DFT results

| Formula | Space group | Case | Theory | Remark | Result |
|---|---|---|---|---|---|
| ZrSi2O6 | C222 | +3% shear strain between [001] and [100] | CHGNet 0.3.0 (machine-learned potential) | - | energy relative to the unstrained structure 0.963 meV/atom; shear stress σs 0.621 GPa |
| Rb2MgZnF6 | P4/mmm | +1.5% equibiaxial strain in (001) | DFT-PBEsol | - | energy relative to the unstrained structure 2.160 meV/atom |
| Sn2Si7C | P1 | +1.2% equibiaxial strain in (001) | DFT-PBEsol | doubtful: it relaxed to a cell whose proportions differ from the given one's by over 8% | energy relative to the unstrained structure 2.890 meV/atom; ⟨σ∥⟩ (tension positive) 1.973 GPa |
| silver(I) sulfide | Cmcm | uniaxial strain ε = -3% along [100] | DFT-PBEsol | - | energy relative to the unstrained structure 1.606 meV/atom; tension-positive uniaxial stress -0.933 GPa |
| AlZrCN | P4/mmm | -0.75% equibiaxial strain in (001) | PET-OMAD-S (machine-learned potential) | - | energy relative to the unstrained structure 2.273 meV/atom; ⟨σ∥⟩ (tension positive) -4.483 GPa |
| W2MoO9 | Cmmm | uniaxial strain ε = +2% along [100] | PET-OMat-S (machine-learned potential) | - | energy relative to the unstrained structure 6.409 meV/atom; tension-positive uniaxial stress 6.527 GPa |
| GeSiO4 | I-4 | +0.75% equibiaxial strain in (001) | DFT (LDA) | - | energy relative to the unstrained structure 0.164 meV/atom; ⟨σ∥⟩ (tension positive) 0.258 GPa |
| HfTa2Ge6 | C222 | -3% equibiaxial strain in (100) | PET-MAD-S 1.6 (machine-learned potential) | - | energy relative to the unstrained structure 35.72 meV/atom; ⟨σ∥⟩ (tension positive) -12.44 GPa |
| Sr2HfRuO6 | P4/mbm | (001)-plane biaxial strain: +2%, cell clamped out of plane | PET-MAD-S 1.6 (machine-learned potential) | - | energy relative to the unstrained structure 11.63 meV/atom; ⟨σ∥⟩ (tension positive) 6.963 GPa |
| calcium zirconium oxide | Cm | -1.6% equibiaxial strain in (010) | DFT-PBE | - | energy relative to the unstrained structure 3.456 meV/atom; ⟨σ∥⟩ (tension positive) -2.439 GPa |
| 2H-tungsten(IV) selenide | - | -1.2% equibiaxial strain in (0001) | PBE+D3(BJ) | - | energy relative to the unstrained structure 4.378 meV/atom; ⟨σ∥⟩ (tension positive) -2.935 GPa |
| rock-salt ScN | Fm-3m | -3% biaxial strain in the (001) plane | PET-OMat-S (machine-learned potential) | - | energy relative to the unstrained structure 30.84 meV/atom; ⟨σ∥⟩ (tension positive) -15.39 GPa |